Computed values

Q: What does B2GP-PLYP-D3(BJ)//ωB97X-D3(BJ) give for the dissociative (e,2e) reaction of gas-phase SiHBrI2 leading to neutral SiHBrI and the I⁺ ion (remark: not checked against measurements)?
A: The thermochemical reaction threshold ΔE(0 K) is 13.26 eV.

Task: estimate the r2SCAN with half a core hole result for an O atom (of a hydroxyl; neighbours Zn at 2.02 Å (which has 4 O), Ga at 2.16 Å (5 O), In at 2.32 Å (6 O); H at 0.991 Å; 0.99 Å from the defect) at interstitial H (charge +1; as a hydroxyl; nearest metals Zn at 2.4 Å, Zn at 2.5 Å, In at 2.6 Å, Ga at 2.9 Å and In at 3.0 Å) in amorphous InGaZnO4 (cooled at 3 K/ps) (1 eV broadening, energy scale calibrated to ZnO's measured peak) (remark: such values missed their lab check; a learned potential made the glass; includes a lasting rearrangement of the glass).
Answer: leading-edge position of the O K-edge XAS at σ_abs = 0.25 Mb 533.68 eV, spectral centroid Ec of the oxygen K-edge absorption in the range 528 to 548 eV 539.84 eV, energy of the 1st of 2 peaks in the oxygen K-edge X-ray absorption spectrum 535.9 eV and energy position of oxygen K-edge XANES peak 2 of 2 540.1 eV

Task: estimate the CCSD(T)//PBE0-D3(BJ) result for the gas-phase reaction MoCl5(NHMe) → MoCl5 + NHMe (remark: not checked against measurements).
Answer: BDE_298 162.7 kJ mol⁻¹

Task: estimate the r2SCAN-D4//ωB97X-D3(BJ) result for the gas-phase dissociative ionization e⁻ + Ir(MeCp)(C4H6) → Ir(MeCp)⁺ + 1,3-C4H6 + 2 e⁻ (ligand: butadiene) (remark: not checked against measurements).
Answer: thermochemical reaction threshold ΔE(0 K) 11.10 eV

Task: estimate the LAK ΔSCF on r2SCAN geometries result for an O atom (neighbours Zn at 2.02 Å (which has 4 O), In at 2.08 Å (5 O), In at 2.12 Å (5 O), In at 2.32 Å (6 O); 2.94 Å from the defect) at an O vacancy holding one H (charge +1; as H on metal; the missing O was bonded to 4 In; nearest metals In at 2.1 Å, In at 2.2 Å, In at 2.8 Å, Zn at 3.2 Å and In at 3.2 Å) in amorphous In-Zn oxide (In:Zn = 1:1) (remark: not checked against measurements; a learned potential made the glass; includes a lasting rearrangement of the glass; without the cell's charged background, about 0.2 eV higher per unit of positive charge).
Answer: O 1s BE shift vs. mean O BE of the defect-free film 0.19 eV

Task: estimate the HSE06 on r2SCAN+rVV10 geometries result for wurtzite-type ZnO with lithium substituted on 8.33% and indium on 8.33% of the cation sites (stress-free, single Zn40Li4In4O48 special quasirandom structure, collective polarization reversal through the hexagonal-BN-like intermediate).
Answer: calculated E_gap (at the transition state) 2.2 eV

Q: What does LDA give for cubic zinc-blende AlN with 16.7% of the cations substituted by Ca and 16.7% by Hf (zero external stress, random alloy modelled by one Al32Ca8Hf8N48 SQS) (remark: not checked against measurements)?
A: The energy referenced to the wurtzite polymorph is 72.0 meV per formula unit.

Task: estimate the r2SCAN + transition-state theory result for V_O in a-Ga-Zn-O (Ga:Zn = 1:1) (averaged over samples) (remark: a learned potential made the glass; not checked against measurements).
Answer: lg(D / cm² s⁻¹) at 100 °C for q = +2 -24.0, lg(D / cm² s⁻¹) at 200 °C for q = +2 -19.2, lg(D / cm² s⁻¹) at 300 °C for q = +2 -16.1 and lg(D / cm² s⁻¹) at 400 °C for q = +2 -13.9

Q: What does r2SCAN give for a Ga atom (bonded to 4 O; 3.57 Å from the defect) at interstitial H (charge -1; as H on metal; nearest metals Zn at 1.6 Å, Zn at 1.7 Å, Zn at 2.9 Å, Ga at 3.0 Å and Zn at 3.2 Å) in amorphous gallium zinc oxide with an atomic Ga:Zn ratio of 1:2 (remark: not checked against measurements; a learned potential made the glass; usually not the lowest form at this charge; without the cell's charged background, about 0.2 eV higher per unit of positive charge; with the core hole its sign may differ)?
A: The initial-state gallium 1s core-electron binding energy minus its mean value in the film without defects is -0.06 eV and the Ga 1s BE shift (initial state only, same atom, defective minus pristine) is 0.06 eV.

Q: What does r2SCAN+rVV10 give for the etch step (*Si)3Si• + CHF3(g) → (*Si)3SiF + CHF2(g) (the dangling bond taking F from CHF3) on H-covered Si(111) with one adatom bound to each topmost Si (periodic slab with a lateral area of 1.15 nm²)?
A: The barrier ZPE correction (referenced to the adsorbed initial state) is -0.08 eV, the ZPE(TS) − ZPE(separated reactants) is -0.07 eV, the ΔZPE_ads (before reaction) is 0.01 eV and the ZPE contribution to the overall reaction energy (reactants and products both separated) is -0.09 eV.

Task: estimate the r2SCAN result for Sc on Ta's site in Ta (Im-3m) (remark: the same calculation in PBEsol missed its lab check).
Answer: principal value of the isotropic elastic dipole tensor, P (positive = expansive) 4.6 eV

Q: What does r2SCAN give for an In atom (bonded to 5 O; 3.19 Å from the defect) at an O vacancy (charge 0; the missing O was bonded to 2 In and 1 Ga; nearest metals In at 1.6 Å, In at 1.8 Å, Ga at 2.8 Å, In at 3.2 Å and In at 3.9 Å) in amorphous In-Ga-Zn oxide (In:Ga:Zn = 4:1:1) (remark: such values missed their lab check, which had only other elements; a learned potential made the glass; includes a lasting rearrangement of the glass)?
A: The C_Q(¹¹⁵In) is 160 MHz and the ηQ is 0.81.